We ran r²SCAN+rVV10 on a top Hf atom (originally bonded to 5 O) carrying 3 hfac (the surface has 3 H on its O atoms) on clean amorphous HfO<sub>2</sub> surface (in-plane supercell area: 1.19 nm2) (remark: crowded by its periodic images; one patch of a glass that a learned potential made) and found that its Bader charge of the Hf atom is 2.78 e, its total Bader charge of the ligands is -2.35 e, its outward displacement of the Hf atom is 2.47 Å, its length of the Hf atom's shortest bond to the surface is 2.04 Å and its number of the Hf atom's remaining bonds to the surface is 2.